Computed values

Formula & Symmetry & System & Method & Remark & WF [eV] \\
\hline
PdPtGe & P4/nmm & (100) surface, 5.7 Å film & MS-B86bl & - & 4.67 \\
TiW8 & I4/mmm & (110) surface, 13.4 Å film & PBEsol & - & 4.89 \\
tetragonal lanthanum cobalt nickel phosphide (LaCoNiP$_2$) & I$\bar{4}$m2, #119 & (100) facet, 7.6 Å thick & r2SCAN+rVV10 & - & 3.97 \\
(010) orthorhombic CoAsS surface & Pmn2$_1$, #31 & 13.6 Å thick & HISS & doubtful: this k-mesh is coarse for a metal & 4.84 \\
tetragonal magnesium tin antimonide (Mg$_4$SnSb) & P4/mmm, #123 & (101) facet, 15.7 Å thick & HSE06 & - & 2.79 \\
(100) tetragonal Ag$_2$AuSiSe$_4$ surface & I$\bar{4}$2m, #121 & 14.4 Å thick & PBEsol & - & 5.70 \\
cubic nickel aluminum phosphide (NiAlP) & F$\bar{4}$3m, #216 & (110) facet, 15.4 Å thick & LDA & - & 4.61 \\
Rh2CoCu2Al5 & Amm2 & (010) surface, 8.3 Å film & EV93 & - & 4.26 \\